According to rev-vdW-DF2, the reaction Zr(N(CH3)2)3(Cp)* + H* → Zr(N(CH3)2)2(Cp)* + HN(CH3)2* on Si-terminated ZrSi2(021) (axes c < a < b) (remark: the saddle is only one stage's, and another may be higher; DFT didn't follow the whole path) has a Zr-N bond length in the transition state (breaking bond) of 3.16 Å, a r(N···H) of the newly forming bond in the transition structure of 1.04 Å, a magnitude of the imaginary frequency at the transition state in the rigid-slab approximation of 78 cm-1, a Bader charge on the adsorbate in the transition state (net) of -0.05 e and a zero-point energy correction to the forward activation energy of 0.18 eV.

According to rev-vdW-DF2, the reaction Zr(N(CH3)2)3(Cp)* → Zr(N(CH3)2)2(Cp)* + N(CH3)2* on Al-terminated D023-ZrAl3(110) has a Zr-N bond length in the transition state (breaking bond) of 2.94 Å, a magnitude of the imaginary frequency at the transition state in the rigid-slab approximation of 64 cm-1, a Bader charge on the adsorbate in the transition state (net) of -1.05 e and a zero-point energy correction to the forward activation energy of 0.03 eV.